Within PBEsol, Cu2PS4 [I-42m, tetragonal] (-1.2% biaxial strain in the (001) plane) is found to have a theoretical E_gap of 0.0 eV.
ZnSiN2 [I-42d] (at 5 GPa) was studied in CAM-B3LYP, where its theoretical E_gap equals 7.9 eV.
AlCOSc [P63mc, hexagonal] was studied in GW (G0W0 from HSE06), where its theoretical E_gap equals 2.7 eV.
Within HSE06, ClFO6S2Sc2 [Pm, monoclinic] (on the lattice of Sc2Se2O6ClF) is found to have a theoretical E_gap of 5.0 eV.
Within SCAN+rVV10, AsCd4I2Sb [I-4, tetragonal] is found to have a theoretical E_gap of 0.9 eV.
Within mTASK, ordered Cd0.5Mg0.5S0.5Se0.5 [P3m1, trigonal] is found to have a theoretical E_gap of 3.1 eV.
LN-type O3SnZn (+2% biaxial strain in the (11-20) plane) was studied in EV93, where its theoretical E_gap equals 1.5 eV. Experiment gives unstrained O3SnZn (R3c) a band gap of 3.4 eV.
rock-salt CTa [Fm-3m, cubic] (-0.8% biaxial strain in the (110) plane) was studied in rev-vdW-DF2, where its theoretical E_gap equals 0.0 eV.
Within HSEsol, B2NP [P3m1] is found to have a theoretical E_gap of 0.9 eV.
Within HSE06, FeCo2PtB2 [Fmm2] is found to have a theoretical E_gap of 0.0 eV.
NiAuSn4 [P4/mmm] was studied in r²SCAN, where its theoretical E_gap equals 0.0 eV.
Within HISS, Cu2ZnSiSe2Te2 [Fmm2] is found to have a theoretical E_gap of 1.4 eV.